Crystal; Space group; System; Theory; Remark; Result
BAs:Ge (F-43m, N_Ge = 5.7×10²⁰ cm⁻³, 1.56% of As sites); -; periodic dopants in charge state q = 0, undoped lattice parameters from r2SCAN, w/o SOC; HSE06 on r2SCAN geometries; not checked against measurements; "Fermi level below the valence band edge (undoped host with as many holes in rigid bands) 0.248 eV; density of states at the Fermi level (undoped host with as many holes in rigid bands) 3.6e+21 per eV per cm³"
amorphous Ga-Zn mixed oxide with a molar Ga-to-Zn ratio of 1:2; -; "O atom (bonded to 1 Ga and 2 Zn; 3.83 Å from the defect) at interstitial H (charge -1; as a hydroxyl; nearest metals Ga at 2.4 Å, Ga at 2.5 Å, Zn at 2.8 Å, Ga at 2.8 Å and Zn at 3.3 Å)"; HSE06 on r2SCAN geometries; "such values missed their lab check; a learned potential made the glass; it may ionize in a larger cell; metals trap two of the electrons, and in HSE06 such forms are almost never as stable as charge +1; includes a lasting rearrangement of the glass"; quadrupole coupling C_Q of ¹⁷O 5.68 MHz
Co at the Σ9 (114)[1-10] symmetric tilt grain boundary in fcc Ir; -; substituting for Ir, 0.8 solute atoms per nm²; r2SCAN + Landauer transport; "this method missed its lab check on pure metals' clean boundaries; a lower structure may exist; what a magnetic solute adds depends strongly on the functional; the functionals differ on the solute's moment; may not be converged"; "specific resistance of one spin channel alone (spin up) 1.13 fΩ m²; specific resistance of one spin channel alone (spin down) 1.12 fΩ m²"
α-quartz silicon dioxide; P3₂21, No. 154; sulfur–vacancy complex (S_O–V_O), charge +1, spin 1/2, about C1 symmetry, nucleus: O with 2 Si at 1.61 Å, 1.61 Å from the atom with the most spin; HSE06; this charge is never the stable one; "principal ¹⁷O hyperfine value (smallest in size) -42.7 MHz; principal ¹⁷O hyperfine value (middle in size) -43.8 MHz; principal ¹⁷O hyperfine value (largest in size) -67.2 MHz; core-polarization part of the isotropic ¹⁷O hyperfine coupling 5.44 MHz"
molybdenum (Mo); Im3̄m, No. 229; ordered alloy formed by replacing 1 out of every 16 Mo atoms with Ta, charge-neutral Mo₁₅Ta cell with Pm-3m symmetry, uniaxial tensile loading along [100], all other stress components relaxed to zero; RPBE; "not checked against measurements; earlier instabilities weren't tested; too small to tell from the k-mesh's error"; change in the ideal tensile strength from the pure host's -1.2 %
zirconium orthosilicate (ZrSiO₄); I4₁/amd, No. 141; oxygen divacancy (V_O–V_O), charge -1, spin 1/2, about C2 symmetry, nucleus: O with 1 Si at 1.68 Å and 2 Zr at 2.16 to 2.21 Å, 4.41 Å from the atom with the most spin, mean of 2 alike; HSE06; this charge is never the stable one; "isotropic ¹⁷O hyperfine coupling a 2.67 MHz; axial ¹⁷O hyperfine coupling b (A∥ = a + 2b) 0.38 MHz; quadrupole coupling eQVzz/h of ¹⁷O -2.58 MHz; field-gradient asymmetry η 0.84; net spin on the atom (in its Voronoi cell) -0.002 electrons; net p spin on the atom (in its PAW sphere) -0.001 electrons"
divanadium nitride (V₂N); P3̄1m, No. 162; iron diffusion by exchange with a vacancy, at a V lattice site with a paired V vacancy, rich limits bounded by the pure elements or by spontaneously forming vacancies, no competing compounds included; r2SCAN; "this method missed its lab check; diffusion in real samples may be far faster"; "activation energy of diffusion with equilibrium vacancies (V-rich) 5.05 eV; activation energy of diffusion with equilibrium vacancies (N-rich) 3.41 eV"
reaction Hf(NH3)CpCl3* → Hf(NH3)CpCl2* + Cl* on Hf/N-terminated HfN(100); -; -; rev-vdW-DF2; -; "Hf-Cl distance in the transition state (breaking bond) 3.70 Å; magnitude of the transition state's imaginary frequency (rigid slab) 49 cm-1; net Bader charge on the adsorbate in the transition state -1.66 e; zero-point correction to the forward barrier -0.04 eV"
AlH2(Me-amd) adsorbed on Al-terminated θ-CuAl2(001); -; Me-amd: N,N'-dimethylacetamidinate; detailed balance with unit sticking on rev-vdW-DF2; this method missed its lab check on binding energies; "log10 of the desorption rate constant in s⁻¹ (200 °C) -1.7; log10 of the desorption rate constant in s⁻¹ (300 °C) 2.3"
zinc-blende GaP; F-43m; Zn on Ga's site next to interstitial H, charge 0, atom: Zn with 1 H at 1.89 Å and 3 P at 2.29 Å, part of the defect; PBEsol ΔSCF on r2SCAN geometries; "such values missed their lab check, which had only other elements; one k-point can split like atoms by about 0.3 eV"; core-level Zn 2p binding-energy shift (relative to Zn on Ga's site at charge -1) 0.87 eV
[VO(C₂H₆O₇P₂)(H₂O)₃] in aqueous solution; -; "distorted octahedral, doublet, ligand bound by 2 phosphoryl O, protonated at alcohol O and phosphoryl O ×2; ligand, in any protonation state: 1-hydroxyethane-1,1-diphosphonate"; B3LYP-D4/C-PCM with no outer waters; -; "shortest bond length from V to the ligand's phosphoryl O 1.945 Å; longest bond length from V to the ligand's phosphoryl O 1.956 Å; bond length from V to oxo 1.586 Å; shortest bond length from V to water 2.095 Å; longest bond length from V to water 2.342 Å"
iridium monosilicide (IrSi); Pnma, No. 62; molybdenum diffusion by exchange with a vacancy, at an Ir lattice site with a paired Ir vacancy, cell axes ordered b < a < c; r2SCAN; "this method missed its lab check; an upper bound"; activation energy of diffusion at a fixed vacancy concentration 2.69 eV
a shorted capacitor of wurtzite AlN (0001) between Pt(111) electrodes; -; 8 cation planes thick, fcc Pt strained to fit the film, abrupt single-domain model, with 1/3 N removed for each outermost cation at its top interface, at the bottom electrode; TASK on r2SCAN+rVV10 geometries; "the same calculation in r2SCAN+rVV10 missed its lab check; an electrode reconstructed; includes any change in the interface's bonding"; change in the electron barrier on polarization switching (pointing away from the electrode minus toward it) -0.01 eV
rhenium (Re); P6₃/mmc, No. 194; suspended (101̄1)-oriented film, 1.05 nm in thickness,, 10 atomic layers, both surfaces Re-terminated and cleaved 0.35 Å above the next layer, T = 300 K, transport along [12̄10]; r2SCAN; not checked against measurements; "ballistic conductance per width (Fermi level shifted by -0.2 eV) 16.0 G₀/nm; ballistic conductance per width (Fermi level shifted by -0.1 eV) 15.5 G₀/nm; ballistic conductance per width (Fermi level shifted by +0.1 eV) 15.1 G₀/nm; ballistic conductance per width (Fermi level shifted by +0.2 eV) 16.6 G₀/nm"
amorphous In-Ga mixed oxide with a molar In-to-Ga ratio of 1:2; -; "O atom (bonded to 1 In and 3 Ga; 3.64 Å from the defect) at an O vacancy holding two H (charge 0; as two H on metals; the missing O was bonded to 1 In and 2 Ga; nearest metals Ga at 2.0 Å, Ga at 2.2 Å, In at 2.3 Å, Ga at 2.8 Å and Ga at 3.5 Å)"; HSE06 on r2SCAN geometries; "such values missed their lab check; a learned potential made the glass"; quadrupole coupling C_Q of ¹⁷O 1.18 MHz
H-terminated Ge(001)-(2×1) except at the reaction site; -; reaction Al(CH3)3(g) → Al(CH3)2* + CH3* (dissociative adsorption) at the two atoms of one dimer (bare Ge and bare Ge), 2.56 nm² surface cell; r2SCAN+rVV10; "this method missed its lab check on barriers; no saddle was found; the barrier from the intact adsorbed state is unknown"; activation barrier (from the start of the path) 0.00 eV